Computed values

tetragonal Ca₂Rh (space group I4/mcm) by AM05 (remark: doubtful: it includes the strain energy of another functional's geometry) -> energy relative to the Fm-3m structure -133.6 meV/atom
tetragonal K₂SnI₆ (space group P4/mnc) by DFT (LDA) (remark: doubtful: it includes the strain energy of another functional's geometry) -> energy relative to the Fm-3m structure -34.36 meV/atom
tetragonal Cs₂SnCl₆ (space group I4/mmm), initially P4/mnc by DFT-PBEsol -> energy relative to the Fm-3m structure 0.04 meV/atom
rhombohedral K₃AlF₆ (space group R3̄) by WC (remark: doubtful: it includes the strain energy of another functional's geometry) -> energy relative to the Fm-3m structure -15.10 meV/atom
monoclinic ScPb₂TaO₆ (space group P2₁/c) by B1WC (remark: doubtful: it includes the strain energy of another functional's geometry) -> energy relative to the Fm-3m structure -21.06 meV/atom
rhombohedral double perovskite Ba₂BiTaO₆ by MACE-MPA-0 (machine-learned potential) -> energy relative to the Fm-3m structure -15.23 meV/atom
MnCu2Ga (space group P4/mmm) by WC (remark: not the ground state; doubtful: it includes the strain energy of another functional's geometry) -> energy relative to the Fm-3m structure 16.45 meV/atom
monoclinic IrTi₇ (space group P2/m) by LDA (VWN) (remark: doubtful: it includes the strain energy of another functional's geometry) -> energy relative to the Fm-3m structure -111.2 meV/atom
cubic AuPF₆ (space group F4̄3m) by DFT-PBEsol -> energy relative to the Fm-3m structure -20.54 meV/atom
cubic Ba₂LuRuO₆ (space group Fm3̄m), initially R3̄ by HSE12 (remark: not the ground state; doubtful: it includes the strain energy of another functional's geometry) -> energy relative to the Fm-3m structure 0.01 meV/atom
hexagonal ZnPd₂In (space group P6₃/mmc) by DFT (LDA) -> energy relative to the Fm-3m structure 164.3 meV/atom
orthorhombic FeCo₇ (space group Cmmm) by rMS-RPBEl (remark: doubtful: it includes the strain energy of another functional's geometry) -> energy relative to the Fm-3m structure 5.22 meV/atom
tetragonal Sr₂MnNbO₆ (space group I4/m) by DFT (LDA) (remark: doubtful: it includes the strain energy of another functional's geometry) -> energy relative to the Fm-3m structure -3.15 meV/atom